At the r²SCAN level, the trigonal ordered Mg0.5Cd0.5S0.5Se0.5 (11-20) surface in P3m1 (10.4 Å film) shows an average nearest-neighbor distance of 2.482 Å, a height difference between the highest and lowest nuclei in the film of 9.049 Å and a shortest interatomic distance d_min of 2.369 Å. At the GGA-PBE level, a (001) slab of hafnium oxide (about 8 Å thick, with Zr for the outermost Hf) shows an average nearest-neighbor distance of 2.018 Å, a thickness d from the bottommost to the topmost atom of 6.386 Å and a dNN between a substituted site and the rest of the film of 1.975 Å. At the GGA-PBE level, the trigonal BaCd2Sb2 (10-11) surface in P-3m1 (3.7 Å film) shows an average nearest-neighbor distance of 2.981 Å, a height difference between the highest and lowest nuclei in the film of 1.206 Å and a shortest interatomic distance d_min of 2.858 Å. According to rev-vdW-DF2, a nanosheet of rhombohedral MnNiTe2 in R3m (1 layer) has an average nearest-neighbor distance of 2.562 Å, a thickness d from the bottommost to the topmost atom of 3.818 Å and a unit-cell edge length a of 3.924 Å. At the GGA-PBEsol level, the rhombohedral Al2CTe (11-20) surface in R3m (3.6 Å film) shows an average nearest-neighbor distance of 2.064 Å, a height difference between the highest and lowest nuclei in the film of 2.696 Å and a shortest interatomic distance d_min of 1.870 Å. According to GGA-PBEsol, a (001) film of SnBi (about 10 Å thick, with Ga for the outermost Sn) has an average nearest-neighbor distance of 2.948 Å, a thickness d from the bottommost to the topmost atom of 7.123 Å and a dNN between a substituted site and the rest of the film of 2.847 Å. According to GGA-PBE, a nanosheet of Bi2SbAsS3Te3 has an average nearest-neighbor distance of 2.729 Å, a thickness d from the bottommost to the topmost atom of 7.359 Å, a unit-cell edge length a of 4.092 Å, a length of lattice vector b of 7.177 Å, a mean nearest-neighbour (NN) distance of antimony for a coordination number of 3 of 2.716 Å and a mean nearest-neighbour (NN) distance of arsenic for a coordination number of 3 of 2.450 Å. At the GGA-PBEsol level, the hexagonal molybdenum monocarbide (10-10) surface in P63/mmc (5.0 Å film) shows an average nearest-neighbor distance of 2.091 Å, a height difference between the highest and lowest nuclei in the film of 3.692 Å and a shortest interatomic distance d_min of 2.078 Å. According to GGA-PBEsol, the hexagonal La2Ni2I (11-20) surface in P-6m2 (4.1 Å film) has an average nearest-neighbor distance of 2.641 Å, a height difference between the highest and lowest nuclei in the film of 2.632 Å and a shortest interatomic distance d_min of 2.292 Å. According to GGA-PBEsol, the hexagonal NbMoN2 (11-20) surface in P-6m2 (4.4 Å film) has an average nearest-neighbor distance of 2.015 Å, a height difference between the highest and lowest nuclei in the film of 2.883 Å and a shortest interatomic distance d_min of 1.992 Å. According to GGA-PBEsol, the orthorhombic YNiSi3 (100) surface in Cmmm (7.8 Å film) has an average nearest-neighbor distance of 2.395 Å, a height difference between the highest and lowest nuclei in the film of 6.082 Å and a shortest interatomic distance d_min of 2.209 Å. According to GGA-PBEsol, the rhombohedral MgFeO2 (11-20) surface in R-3m (5.9 Å film) has an average nearest-neighbor distance of 1.998 Å, a height difference between the highest and lowest nuclei in the film of 4.356 Å and a shortest interatomic distance d_min of 1.962 Å. According to GGA-PBE, the orthorhombic Pt3NiS4 (110) surface in Pmmm (12.0 Å film) has an average nearest-neighbor distance of 2.247 Å, a height difference between the highest and lowest nuclei in the film of 10.46 Å and a shortest interatomic distance d_min of 2.107 Å. At the GGA-PBEsol level, the tetragonal RhPb2 (101) surface in I4/mcm (4.4 Å film) shows an average nearest-neighbor distance of 2.738 Å, a height difference between the highest and lowest nuclei in the film of 3.061 Å and a shortest interatomic distance d_min of 2.727 Å. According to GGA-PBEsol, the orthorhombic K3AuGe4 (100) surface in Pmmn (6.6 Å film) has an average nearest-neighbor distance of 2.757 Å, a height difference between the highest and lowest nuclei in the film of 5.258 Å and a shortest interatomic distance d_min of 2.529 Å. At the GGA-PBE level, the orthorhombic cesium triiodide (001) surface in Pnma (10.5 Å film) shows an average nearest-neighbor distance of 3.189 Å, a height difference between the highest and lowest nuclei in the film of 10.28 Å and a shortest interatomic distance d_min of 2.852 Å.